Calculated properties

Task: estimate the r2SCAN+rVV10 result for the removal of one surface atom as Zr(g) on initially clean ZrN(100) with 9.5 nm⁻² N exchanged for O (0.84 nm² slab cell) (remark: not checked against measurements; an upper bound).
Answer: ΔE<sub>removal</sub> at the most favorable site found, with any ligands drawn from the surface 6.72 eV

Q: What does r2SCAN+rVV10 give for the removal of one surface atom as SiBr2(g) on silicon (100) surface, initially bare with p(2×2) buckled dimers, after adsorption of 5.1 × 10¹⁴ HBr molecules/cm² (1.18 nm² slab cell) (remark: not checked against measurements; a rebuilt layer, which a real surface needn't reach; an upper bound)?
A: The ΔE<sub>removal</sub> at the most favorable site found, with any ligands drawn from the surface is 2.05 eV.